DFT results

Task: estimate the rev-vdW-DF2 result for solid Fe3(CO)9S2 (molecular crystal, space group P-1, 2 formula units per primitive cell) (remark: this method missed its lab check on differences between like compounds; melting and decomposition are ignored; this method overstates metal-organics' vapor pressures, on average over tenfold; a very soft mode may overstate the entropy and pressure; this functional's sublimation energies depend on the pseudopotentials).
Answer: log10 of the vapor pressure in Pa (0 °C) -1.4, log10 of the vapor pressure in Pa (25 °C) 0.3, log10 of the vapor pressure in Pa (50 °C) 1.7, log10 of the vapor pressure in Pa (100 °C) 3.9 and sublimation temperature at a vapor pressure of 1 Torr 332 K

Q: What does r2SCAN+rVV10//rev-vdW-DF2 give for solid Mo(C4H7)(C5H5)(CO)2 (C4H7 has SMILES C=C([CH2-])C) (molecular solid, P21/c, 4 f.u. per primitive cell, assumed isostructural with the chromium analogue) (remark: the same calculation in rev-vdW-DF2 missed its lab check on differences between like compounds; melting and decomposition are ignored)?
A: The log10 of the vapor pressure in Pa (25 °C) is -1.9, the log10 of the vapor pressure in Pa (50 °C) is -0.5, the log10 of the vapor pressure in Pa (100 °C) is 1.6, the log10 of the vapor pressure in Pa (150 °C) is 3.3 and the sublimation temperature at a vapor pressure of 1 Torr is 386 K.